{"compound": "otherwise H-terminated Si(110)", "system": "band of the Si-H stretch of SiH bonded to three Si (one mode per cell) at the reacting site after the step SiH2CH3* → SiH* + CH4(g) (at two bonded surface atoms (Si-SiH2CH3 and Si-H)), 1.3 nm² supercell", "method": "rev-vdW-DF2", "remark": "not checked against measurements; the product may have lower forms", "infrared intensity I_⊥ (per cell, field perpendicular to the surface plane) [km/mol]": 5.3}
{"compound": "a-SiO2 terminated by OH at an areal density of 4.1 nm⁻²", "system": "band of the symmetric C-H stretch of CH2 bonded to two C (mixed with the symmetric C-H stretch of CH2 bonded to C and Si; one mode per cell) at the reacting site after the step O-H* + Si(nPr)Cl3 → O-Si(nPr)Cl2* + HCl, 1.5 nm² supercell", "method": "rev-vdW-DF2", "remark": "not checked against measurements; one small patch, and a learned potential made the glass; the product may have lower forms", "infrared intensity I_⊥ (per cell, field perpendicular to the surface plane) [km/mol]": 1.0}